DFT results

crystal; symmetry; system; experiment; method; calculated band gap [eV]
S1 Se1 Zr1; P6₃mc; isolated sheet, 2 ML; S1 Se1 Zr1 (P-3m1): band gap = 1.46 eV (single crystal, n-type, approximate); DFT (LDA); 0.4
Ba1 O6 Sr1 Ti2; R3m; -; Ba0.5Sr0.5TiO3 (alloy, Pm-3m): optical gap = 3.05 eV (film, spin-coated at 5500 rpm on Si, annealed at 850 C, Tauc plot from reflectance); DFT-PBEsol; 2.1